1. bond-switch-generated a-SiO₂ of normal density, reaction Si-O + HBr → Si-Br + H-O of one molecule with one Si-O bond, scission of one 1.63 Å bond chosen for its low-energy product, with 4 O around the attacked silicon and 2 Si subtending 133° at the leaving oxygen: transition-state theory on r²SCAN+rVV10 (remark: not checked against measurements; the glass is a bond-switching model; rough, as the saddle's unstable mode wasn't resolved; no tunnelling or back reaction) log10 of the frequency factor in s⁻¹ at 900 °C, zero-point term included 11.4
2. amorphous indium gallium zinc oxide with an atomic ratio of In:Ga:Zn = 2:1:3, O atom (bonded to 1 In, 2 Ga and 1 Zn; 3.05 Å from the defect) at an O vacancy (charge 0; the missing O was bonded to 3 In; nearest metals In at 1.9 Å, In at 2.0 Å, In at 2.6 Å, Ga at 2.7 Å and Ga at 3.2 Å): r²SCAN (remark: such values missed their lab check; a learned potential made the glass) ¹⁷O quadrupole coupling C_Q (eQV_zz/h) -2.09 MHz, electric-field-gradient (EFG) asymmetry η 0.49
3. thermal ALD of Mo₅Si₃ on Si-terminated Mo₅Si₃(110) using MoCl₄, SiCl₄ and H₂ in sequence, doses: 10 Pa for 2 s then 100 Pa for 10 s then 100 Pa for 10 s, with 5 s purges: a mean-field microkinetic model on RPBE//rev-vdW-DF2 (worse than guessing on published processes) (remark: this model missed its lab check; some by-products' volatility is assumed; no growth of Mo5Si3; that may be false, as this functional puts deposition too far uphill) net per-cycle Mo growth at 100 °C 0.00 atoms/nm², net per-cycle Si growth at 100 °C 0.00 atoms/nm², net per-cycle Mo growth at 200 °C 0.00 atoms/nm², net per-cycle Si growth at 200 °C 0.00 atoms/nm²
4. Ru_Ti in TiSi(210) (Si/Ti-terminated, site depth 5.1 Å), axes b < c < a: rev-vdW-DF2 Δz of Ru from the topmost clean-surface atoms (positive outward) -5.14 Å, off-center displacement of Ru 0.03 Å, Ru–Si NN distance 2.51 Å, net charge on ruthenium (Bader partitioning) -0.61 e, largest host-lattice atomic displacement u_max 0.11 Å
5. gallium zinc oxide (amorphous, 1 Ga per 2 Zn), Zn atom (bonded to 4 O; 3.88 Å from the defect) at an O vacancy (charge 0; the missing O was bonded to 1 Ga and 3 Zn; nearest metals Zn at 1.7 Å, Zn at 1.8 Å, Zn at 1.9 Å, Ga at 3.0 Å and Zn at 3.2 Å): LAK on r²SCAN geometries (remark: such values missed their lab check; a learned potential made the glass; includes a lasting rearrangement of the glass) nuclear quadrupole coupling constant C_Q of ⁶⁷Zn -18.3 MHz
6. non-crystalline Ga₂O₃, Ga atom (bonded to 5 O at 1.83 to 2.03 Å), quenched sample no. 5, free of defects: LAK on r²SCAN geometries (remark: such values missed their lab check; a learned potential made the glass) quadrupole interaction constant C_Q of the ⁷¹Ga nucleus 14.4 MHz
7. isolated Os adatom on Cl-covered Si(111) (Cl bound 1:1 to the top-layer Si atoms): HSE06+D3(BJ)//r²SCAN+rVV10 (remark: the same calculation in r2SCAN+rVV10 missed its lab check on metal adatoms; the adatom is metastable, as it's lower once it enters or rearranges the surface; it lies within the top layers, so is no ordinary adatom; the program warned about an electronic state; may depend on the cell and k-mesh) adsorption energy referenced to the isolated gas-phase atom (negative if bound) -4.533 eV
8. wurtzite GaN (space group P63mc), B on Ga's site next to Ca on Ga's site, charge 0, spin 1/2, about Cs symmetry, nucleus: N with 4 Ga at 1.94 to 1.95 Å, 2.99 Å from the atom with the most spin, mean of 2 alike: HSE (remark: the sign means little, as η is near 1) ¹⁴N nuclear quadrupole coupling constant -0.12 MHz, EFG asymmetry (V_xx − V_yy)/V_zz 0.92
9. bare W(110), band of the skeletal bend at N bonded to two C and two W (mixed with the skeletal bend at W bonded to N and 10 W; the 3rd highest in wavenumber of 3 such; one mode per cell) at the reacting site after the step SiMe3(NMe2) → SiMe3* + NMe2*, 1.1 nm² cell: r²SCAN+rVV10 (remark: not checked against measurements; the product may have lower forms) infrared intensity I_⊥ (per cell, field perpendicular to the surface plane) 0.0 km/mol
10. O_i defect in amorphous In-Ga-Zn oxide, cation ratio In:Ga:Zn = 2:1:2, at a site where it rests at charge 0 as a peroxide ion, with O bonded to Ga at 1.97 Å, In at 2.24 Å, and O bonded to Zn at 1.98 Å, Zn at 2.00 Å, Zn at 2.43 Å: r²SCAN (remark: a learned potential made the glass; not checked against measurements, and a related check on crystals missed; a single hole may be bound too weakly; one site in one model; a lower form exists; includes a lasting rearrangement of the glass) (2−/−) double acceptor level below the conduction band 0.86 eV, (2−/−) double acceptor level above the valence band 0.25 eV
11. tetragonal NbAl₃ (space group No. 139), nitrogen trapped by the niobium vacancy, N coordinated by 5 Al, vacancy formation energy included, N from NH₃ releasing H₂, removed Nb referenced to elemental Nb: r²SCAN+rVV10 on rescaled r²SCAN geometries (remark: not checked against measurements) energy of solution ΔE_sol (ZPE not included) 3.07 eV, solution energy E_sol with r²SCAN ZPE 2.64 eV
12. cubic AlSb (space group No. 216), Al primary knock-on atom (PKA), E_recoil = 9.95 eV, single run, T = 0 K, N = 144 atoms, CN = 4 (Sb), PKA direction [-1 1 0.2], 43° off the PKA→Sb bond vector, impact parameter b = 0.6 Å to Al 4.3 Å ahead: r²SCAN molecular dynamics number of surviving Al vacancies 1, number of surviving Sb vacancies 0.00, final N_int + N_off-site + N_antisite 1, N_repl (same-species replacements) 0.00, distance between the initial and final positions of the primary knock-on atom (PKA) 5.2 Å
13. monoclinic HfO₂, La_Hf–C_O, ground-state configuration in each charge state: HSE (remark: the supercell may bias an open shell's anisotropy; not checked against measurements) minimum principal component of the elastic dipole tensor, charge state -2, Fermi level at the valence band maximum (positive for expansion) 21.0 eV, middle principal elastic dipole moment at charge -2, Fermi level at VBM (sign convention: positive expands the crystal) 27.4 eV, highest principal component of the elastic dipole tensor, P_max (charge state -2, Fermi level at the valence band maximum, positive for expansion of the host) 35.0 eV
14. uncovered (110) surface of GeO₂ with the rutile structure, ordered monolayer of the thiol C10H5F17S (R-SH → RS* + H*, R = 1H,1H,2H,2H-perfluorodecyl, H* on a surface anion), coverage 3.74 molecules nm⁻², 2 per surface cell: optB88-vdW on rev-vdW-DF2 geometries (remark: not checked against measurements; sensitive to the slab's thickness) ΔE_rxn per molecule (vs uncoated surface + gas, negative if favourable) -2.37 eV
15. reaction intermediate along the gas-phase insertion pathway from SiHCl₃ and GeH₂ to GeH₃SiCl₃, off-path singlet with both the original and the newly formed bonds: ωB97X-D3(BJ) ΔS(298 K, 1 bar) relative to separated reactants -166.7 J/(mol K), Si–H bond length (additional bond between the reactants) 1.88 Å, Si–H Mayer BO (additional inter-reactant bond) 0.29, q_Hirshfeld (first reactant fragment) -0.14 e
16. diamond (C), Sn_C–O_C, defect charge -1, C1 point symmetry: HSE06 at r²SCAN's lattice oxygen–carbon bond distance in the defect center 1.292 Å